r2SCAN predicts that manganese silicide (Mn4Si) (#63) has a mass density of 6.74 g cm⁻³, a cohesive energy (E_coh) of 3.71 eV per atom and a density of states at the Fermi level of 0.57 per eV per atom. r²SCAN+rVV10 predicts that potassium indium bromide (KInBr2) (#63) has a mass density of 3.92 g cm⁻³, a formation energy ΔE_cp relative to the most competing phases of 25 meV atom⁻¹ and a cohesive energy (E_coh) of 2.97 eV per atom. r2SCAN predicts that lithium palladium arsenide (LiPdAs) (#194) has a mass density of 6.88 g cm⁻³, a formation energy ΔE_cp relative to the most competing phases of 57 meV atom⁻¹, a cohesive energy (E_coh) of 3.41 eV per atom and a density of states at the Fermi level of 0.37 per eV per atom. PBE predicts that yttrium oxycyanamide (#164) has a mass density of 4.19 g cm⁻³, a formation energy ΔE_cp relative to the most competing phases of -51 meV atom⁻¹ and a cohesive energy (E_coh) of 6.89 eV per atom. PBE gives Sr2Sb2Te (I4/mmm) a mass density of 5.32 g cm⁻³, a formation energy ΔE_cp relative to the most competing phases of 90 meV atom⁻¹, a cohesive energy (E_coh) of 3.22 eV per atom and a density of states at the Fermi level of 0.27 per eV per atom. r²SCAN+U predicts that nickel molybdenum oxide (NiMo2O6) (#60) has a mass density of 5.87 g cm⁻³, a formation energy ΔE_cp relative to the most competing phases of 62 meV atom⁻¹ and a density of states at the Fermi level of 0.08 per eV per atom. r2SCAN predicts that gadolinium gold germanide (Gd3Au4Ge4) (#71) has a mass density of 11.47 g cm⁻³, a formation energy ΔE_cp relative to the most competing phases of 21 meV atom⁻¹, a cohesive energy (E_coh) of 4.46 eV per atom and a density of states at the Fermi level of 0.23 per eV per atom. r2SCAN gives thallium silver fluoride (TlAgF6) (#2) a mass density of 5.84 g cm⁻³ and a cohesive energy (E_coh) of 2.82 eV per atom.